DFT results

| compound | space group | theory | remark | θD from the mean sound velocity [K] |
|---|---|---|---|---|
| Hg4N2ICl | P6_3/mmc | DFT (PBEsol) | - | 140.3 |
| MgZr3 | Pmmn | DFT-LDA | - | 337.1 |
| Lu2Sc2InN5 | C2 | MACE-MPA-0 (machine-learned potential) | - | 581.0 |
| Sr2Al3 | Cmcm | PET-OMAD-S (machine-learned potential) | - | 282.3 |
| strontium carbonate (SrCO3) | Ama2 | DFT (PBEsol) | - | 314.4 |
| Si2S3O | C2 | hybrid DFT (HSE06) | - | 404.1 |
| Ca6CoNiMn2O12 | R32 | PET-OMat-S+D3(BJ) (machine-learned potential) | not the ground state | 607.3 |
| La4PtPd3 | Pmm2 | DFT (PBEsol) | - | 176.8 |